Simulation summary

compound  symmetry  system  functional  remark  result
rhombohedral indium gallium aluminum phosphide In₃GaAl₃P₇  R3m  Mg substitutional on In (site 1 of 3), 1 out of 9  HSE  -  substitutional energy 0.4 eV
tetragonal nickel aluminum germanide Ni₉AlGe₂  P4/mmm  neutral Al-on-Ge antisite, 48 atoms per supercell  r2SCAN+rVV10  -  density of electronic states g(E) within roughly 0.4 eV on either side of the Fermi level 0.595 states/eV per atom; spin polarisation in the vicinity of the Fermi level -36.79 %; net spin magnetic moment per cell 6.711 μB; maximum atom-resolved spin moment 0.343 μB
Au8Ag3  C2/m  -  PET-OMat-S (machine-learned potential)  -  VRH shear modulus G 19.18 GPa; Young's modulus (Voigt–Reuss–Hill average) 54.68 GPa; Hill-averaged Poisson ratio 0.426; polycrystalline P-wave velocity 3.041 km/s; polycrystalline shear wave velocity 1.094 km/s; Debye temperature from elastic wave velocities 141.5 K
triclinic K₂Sn₄SeS₇  P1  -  HSE  doubtful: the cells may differ in a second way, such as a distortion that only some of them made, so their differences needn't come from the stated change  E_mix (ref. KSn₂Se₄ and KSn₂S₄, both Cm) 1.881 meV/atom
tetragonal intermetallic Mg₄ZnIn₅(110)  P4/mmm  8.9 Å thick film  BEEF-vdW  doubtful: it includes the strain energy of another functional's geometry  γ_surf 0.5 J/m^2
orthorhombic intermetallic Nb₁₁Mo(010)  Cmmm  20.8 Å thick film  GGA-PBEsol  -  density of electronic states g(E) within roughly 0.2 eV on either side of the Fermi level 1.331 states/eV per atom
RbAlC2O6  R-3  -  r²SCAN  -  unit-cell edge length a 4.715 Å; unit-cell parameter c 18.98 Å
monoclinic intermetallic PdAuAg₄(100)  C2/m  4.3 Å thick film  r2SCAN+SOC  doubtful: it includes the strain energy of another functional's geometry  γ_surf 1.1 J/m^2